{"compound": "ordered In0.5Ga1.5O3", "space_group": "R-3", "method": "PBEsol", "enthalpy of formation [eV/atom]": -1.85}
{"compound": "Ga1 In6 Sb7", "space_group": "R3m", "method": "PBE", "remark": "doubtful: it includes the strain energy of another functional's geometry", "enthalpy of formation [eV/atom]": -0.11}
{"compound": "La1 O4 Ta1", "space_group": "P-4m2", "method": "r²SCAN", "remark": "doubtful: it includes the strain energy of another functional's geometry", "enthalpy of formation [eV/atom]": -3.20}
{"compound": "ordered Ga0.5Al0.5As0.5Sb0.5", "space_group": "R3m", "method": "r2SCAN+rVV10", "enthalpy of formation [eV/atom]": -0.35}
{"compound": "I1 In4 S1 Se2", "space_group": "Cm", "method": "PBE", "enthalpy of formation [eV/atom]": -0.34}
{"compound": "Ge1 O4 Zr1", "space_group": "P-4m2", "method": "MACE-MPA-0 (machine-learned potential)", "enthalpy of formation [eV/atom]": -2.42}
{"compound": "ordered Sr0.5Ca0.5TiO3", "space_group": "I-42m", "method": "r²SCAN", "enthalpy of formation [eV/atom]": -3.44}
{"compound": "Ca1 Ga2 Se4", "space_group": "I-4", "method": "r²SCAN", "enthalpy of formation [eV/atom]": -1.13}
{"compound": "HfZrGe2O8", "space_group": "I-4", "method": "PBE", "enthalpy of formation [eV/atom]": -2.53}
{"compound": "Co1 Mn1 Ni2", "space_group": "P3m1", "method": "PET-OMat-S (machine-learned potential)", "enthalpy of formation [eV/atom]": 0.03}
{"compound": "InBiS", "space_group": "P3m1", "method": "PBE", "remark": "doubtful: it includes the strain energy of another functional's geometry", "enthalpy of formation [eV/atom]": -0.14}
{"compound": "BaCoF4", "space_group": "Cmc21", "method": "PBE+U", "enthalpy of formation [eV/atom]": -3.29}
{"compound": "VCo2NiSi2", "space_group": "Pmn21", "method": "PBE", "enthalpy of formation [eV/atom]": -0.48}
{"compound": "Pb6 Se1 Te5", "space_group": "P2/m", "method": "PBE", "remark": "doubtful: it includes the strain energy of another functional's geometry", "enthalpy of formation [eV/atom]": -0.41}
{"compound": "C3 Si1 Ta4", "space_group": "P6_3/mmc", "method": "PBEsol", "enthalpy of formation [eV/atom]": -0.64}
{"compound": "ordered InSb0.75As0.25", "space_group": "P3m1", "method": "PBE", "enthalpy of formation [eV/atom]": -0.12}
{"compound": "Ba2 Bi1 O6 Ta1", "space_group": "P4/mmm", "method": "PBE", "enthalpy of formation [eV/atom]": -2.37}
{"compound": "Pt4CoAl3", "space_group": "P3m1", "method": "r²SCAN", "remark": "doubtful: it includes the strain energy of another functional's geometry", "enthalpy of formation [eV/atom]": -0.58}
{"compound": "Ag3 Au2 Bi2 In5", "space_group": "Cm", "method": "PBEsol", "enthalpy of formation [eV/atom]": 0.01}
{"compound": "KRe2S6", "space_group": "Fd-3m", "method": "PBE", "enthalpy of formation [eV/atom]": -0.19}
{"compound": "Cu3 P1 S3", "space_group": "R3c", "method": "AM05", "remark": "doubtful: it includes the strain energy of another functional's geometry", "enthalpy of formation [eV/atom]": -0.11}
{"compound": "W4Se5Te3", "space_group": "Pm", "method": "r2SCAN+D3(BJ)-ATM", "enthalpy of formation [eV/atom]": -0.40}
{"compound": "C1 Ge1 Pb2", "space_group": "R3m", "method": "r²SCAN", "remark": "doubtful: it includes the strain energy of another functional's geometry", "enthalpy of formation [eV/atom]": 0.98}
{"compound": "Cd1 O7 Pb1 Si2", "space_group": "C2", "method": "MACE-MPA-0 (machine-learned potential)", "enthalpy of formation [eV/atom]": -2.10}